DFT results

## monoclinic W2TiVS5Te3 in #8
PBE+D3(BJ) results
energy of mixing ΔE_mix (reference states: W2V2S5Te3 and W2Ti2S5Te3, both in space group Cm): 3.336 meV per atom